GeO₂, film with its surfaces parallel to the (001) planes, thickness ≈ 9 Å, Te substituted for the outermost O
functional: DFT (PBEsol)
work function φ: 5.77 eV

MnP-type ZrTe, (010) surface, 7.6 Å thin film
functional: WC
computed band-gap energy: 0.00 eV